DFT results

Ba2Cu2Cr2Te5S [Pm, monoclinic] / HSE06 / largest spin moment on one atom: 3.436 μB
Ba5Mg4In4 [C2/m, monoclinic] / r2SCAN+SOC (remark: doubtful: it includes the strain energy of another functional's geometry) / formation energy: -0.37 eV per atom
monoclinic WP2, Cl at the P position (8-fold site), 4.17% Cl doping / HSE06 / density of states within about 0.4 eV of the Fermi level: 0.199 states/eV per atom
La4Sb3Bi [I4/mmm, tetragonal], Te at the Sb position (site 2 of 2), 1-in-12 replacement / PBEsol / substitution energy: -1.09 eV
ordered Bi2S2.5Se0.5 [C2/m, monoclinic], (010) surface, film thickness 8.1 Å / SCAN / electron affinity: 4.63 eV
BiTeO4 [Cc, monoclinic] / GW (G0W0 from PBEsol) / calculated widest gap near the Fermi level: 3.876 eV / calculated gap between filled and empty levels: 3.876 eV
MnNiGe [Pnma, orthorhombic], (001) surface, film thickness 7.0 Å / PBEsol / density of states within about 0.2 eV of the Fermi level: 0.723 states/eV per atom / spin polarisation near the Fermi level: -19.29 % / largest spin moment on one atom: 3.492 μB
MgScIr4Ga2 [P4/mmm, tetragonal], neutral Mg monovacancy, 32-atom supercell, referenced to the pure elements / r2SCAN / formation energy: 2.90 eV
HfCrFeAl [F-43m, cubic], neutral Al on the Hf site, supercell of 32 atoms / r2SCAN (remark: doubtful) / mean outward shift of the defect site's first shell of neighbours: -0.067 Å / largest shift of a host atom: 0.101 Å
CoSeBr [P-1, triclinic], S at the Se position, 1-in-12 replacement / HSE06 / calculated widest gap near the Fermi level: 1.901 eV / calculated gap between filled and empty levels: 1.901 eV
anorpiment (As2S3) [P-1], Pb substituting for As (site 1 of 4), 1 in 16 / MS-B86bl (remark: doubtful) / net spin moment of the cell: 0.498 μB / largest spin moment on one atom: 0.058 μB
Zr2Ti3NbN6 [P3m1, trigonal], Hf at the Zr position (site 1 of 2), 1-in-8 replacement / HSE06 (remark: doubtful: the cell isn't fully relaxed) / density of states within about 0.4 eV of the Fermi level: 0.311 states/eV per atom